Computed values

We ran ωB97M-V/C-PCM//B3LYP-D4 on the formation of Ge(OOH)(GeH3)3 and GeH3(OH) from H2O2 and Ge(GeH3)3(OGeH3) in aqueous solution (non-ionized species at 1 mol·L⁻¹ in pure water, solvent not modeled explicitly) (remark: checked against only a few measurements) and found that its ΔG of reaction (25 °C) is 1.0 kJ mol⁻¹.

We ran DLPNO-CCSD(T)/CBS//B3LYP-D4 plus ωB97M-V/SMD solvation on the aqueous reaction H2O + Sc(OH)2(NHScCl2(H2O))(H2O) → Sc(OH)2(NH2)(H2O) + ScCl2(OH)(H2O) (undissociated molecules at 1 mol/L in pure water, no explicit solvent) (remark: checked against only a few measurements) and found that its ΔG of reaction (25 °C) is -46.2 kJ mol⁻¹.

We ran ωB97M-V/SMD//B3LYP-D4 on the formation of CdCl(OH)(H2O)2 and TeH2 from HCl and Cd(OH)(TeH)(H2O)2 in aqueous solution (non-ionized species at 1 mol·L⁻¹ in pure water, solvent not modeled explicitly) (remark: checked against only a few measurements) and found that its ΔG of reaction (25 °C) is -15.3 kJ mol⁻¹ and its electronic reaction energy is -10.6 kJ mol⁻¹.

We ran LC-ωPBE-D3(BJ)/SMD//B3LYP-D4 on the formation of SiH3(NH2) and Si(NH2)2(OOH)(OSiH3) from Si(NH2)2(OSiH3)(NHSiH3) and H2O2 in aqueous solution (non-ionized species at 1 mol·L⁻¹ in pure water, solvent not modeled explicitly) (remark: checked against only a few measurements) and found that its ΔG of reaction (25 °C) is -12.9 kJ mol⁻¹.

We ran DLPNO-CCSD(T)/CBS//B3LYP-D4 plus ωB97M-V/SMD solvation on H2O2(aq) + Al(OH)2(OAlCl2(H2O))(H2O)(aq) → AlCl2(OOH)(H2O)(aq) + Al(OH)3(H2O)(aq) (non-ionized species at 1 mol·L⁻¹ in pure water, solvent not modeled explicitly) (remark: checked against only a few measurements) and found that its ΔG of reaction (25 °C) is 54.4 kJ mol⁻¹.

We ran PBE0-D3(BJ)/SMD//B3LYP-D4 on the formation of SiF(ONH2)(SiH3)2 and SiH4 from SiF(SiH3)3 and NH2OH in aqueous solution (non-ionized species at 1 mol·L⁻¹ in pure water, solvent not modeled explicitly) (remark: checked against only a few measurements) and found that its ΔG of reaction (25 °C) is -68.6 kJ mol⁻¹.

When the formation of Si(CH3)2(CH2Cl)(OP(O)(OH)2) and SiH3(OH) from Si(CH3)2(CH2Cl)(OSiH3) and H3PO4 in water (non-ionized species at 1 mol·L⁻¹ in pure water, solvent not modeled explicitly) is calculated with r²SCAN-D4/SMD//B3LYP-D4 (remark: checked against only a few measurements), the ΔG of reaction (25 °C) is 5.0 kJ mol⁻¹.

We ran ωB97M-V/SMD//B3LYP-D4 on the aqueous reaction HF + Si(OH)3(PH2) → SiF(OH)3 + PH3 (undissociated molecules at 1 mol/L in pure water, no explicit solvent) (remark: checked against only a few measurements; the continuum hydrates HF too weakly) and found that its ΔG of reaction (25 °C) is -132.1 kJ mol⁻¹ and its electronic reaction energy is -124.1 kJ mol⁻¹.

We ran DLPNO-CCSD(T)/CBS//B3LYP-D4 plus ωB97M-V/SMD solvation on the reaction H3PO4 + TiF3(OSi(OH)3) → TiF3(OP(O)(OH)2) + Si(OH)4 in aqueous solution (non-ionized species at 1 mol·L⁻¹ in pure water, solvent not modeled explicitly) (remark: checked against only a few measurements) and found that its ΔG of reaction (25 °C) is 9.6 kJ mol⁻¹.

We ran ωB97M-V/C-PCM//B3LYP-D4 on the aqueous reaction H3PO4 + Sc(OH)2(OScF2(H2O))(H2O) → ScF2(OP(O)(OH)2)(H2O) + Sc(OH)3(H2O) (non-ionized species at 1 mol·L⁻¹ in pure water, solvent not modeled explicitly) (remark: checked against only a few measurements) and found that its ΔG of reaction (25 °C) is -3.6 kJ mol⁻¹.

When the aqueous reaction S(O)2(OH)(OOH) + GeH(SiH3)3 → H2SO4 + Ge(OH)(SiH3)3 (undissociated molecules at 1 mol/L in pure water, no explicit solvent) is calculated with ωB97M-V/C-PCM//B3LYP-D4 (remark: checked against only a few measurements), the ΔG of reaction (25 °C) is -355.6 kJ mol⁻¹.

When the formation of AlCl2(ONH2)(H2O) and H2O from H2O2 and AlCl2(NH2)(H2O) in aqueous solution (non-ionized species at 1 mol·L⁻¹ in pure water, solvent not modeled explicitly) is calculated with r²SCAN-D4/SMD//B3LYP-D4 (remark: checked against only a few measurements), the ΔG of reaction (25 °C) is -90.4 kJ mol⁻¹.

We ran PBE0-D3(BJ)/SMD//B3LYP-D4 on the aqueous reaction H2O + H16Ge10 (SMILES [GeH2]1[GeH]2[GeH2][GeH]3[GeH2][GeH]1[GeH2][GeH]([GeH2]2)[GeH2]3) → H18Ge10O (SMILES [OH][GeH]1[GeH2][GeH]2[GeH2][GeH]([GeH3])[GeH2][GeH]([GeH2]1)[GeH2]2) (non-ionized species at 1 mol·L⁻¹ in pure water, solvent not modeled explicitly) (remark: checked against only a few measurements) and found that its ΔG of reaction (25 °C) is 62.0 kJ mol⁻¹.

We ran DLPNO-CCSD(T)/CBS//B3LYP-D4 plus ωB97M-V/SMD solvation on the aqueous reaction HBr + Al(OH)2(PH2)(H2O) → PH3 + AlBr(OH)2(H2O) (undissociated molecules at 1 mol/L in pure water, no explicit solvent) (remark: checked against only a few measurements) and found that its ΔG of reaction (25 °C) is -130.0 kJ mol⁻¹.

We ran PBE0-D3(BJ)/SMD//B3LYP-D4 on the formation of AsH2Br and AlBrCl2(H2O) from Br2 and AlCl2(AsH2)(H2O) in aqueous solution (non-ionized species at 1 mol·L⁻¹ in pure water, solvent not modeled explicitly) (remark: checked against only a few measurements) and found that its ΔG of reaction (25 °C) is -242.1 kJ mol⁻¹.

We ran ωB97M-V/SMD//B3LYP-D4 on the aqueous reaction HOCl + Si(OH)3(GeH3) → HCl + Si(OH)3(OGeH3) (undissociated molecules at 1 mol/L in pure water, no explicit solvent) (remark: checked against only a few measurements) and found that its ΔG of reaction (25 °C) is -385.0 kJ mol⁻¹ and its electronic reaction energy is -392.3 kJ mol⁻¹.